Simulation summary

formula; space group; case; functional; remark; result
SnWO5; Pmn21; -1.2% uniaxial strain along [001]; DFT (PBEsol); -; "lattice constant a 3.816 Å; lattice constant b 3.864 Å; lattice constant c 13.29 Å; density 6.482 g/cm³; mean distance to the nearest neighbour 1.883 Å; shortest distance from O to its first shell of neighbours 1.783 Å"
Ba₃ZrPb₂O₉; P4/mmm; -; MACE-MPA-0 (machine-learned potential); -; bulk modulus 113 GPa
Ti₄CN₃; Pmmm; -3% (010) biaxial strain; GFN1-xTB (tight binding); -; volume 9.0 Å³/atom
La₂PbSnS₆; I4/m; -; MACE-MPA-0 (machine-learned potential); without LO-TO splitting; highest zone-center phonon 350 cm-1
GdBiV₂O₈; I-4m2; -; DFT (PBE); -; "hole mass (harmonic mean over directions) 1.354 m_e; largest spin moment on one atom 6.837 μB"
SrCaSn2O6; I-42m; -; DFT (PBEsol); -; electron effective mass 0.30 m_e
Pt₄GeSi₃; Cmc2₁; -; r2SCAN meta-GGA; -; density of states within about 0.4 eV of the Fermi level 0.238 states/eV per atom
Ga₅AlN₃Sb₃; Pm; -; DFT (PBE); -; formation energy -0.09 eV/atom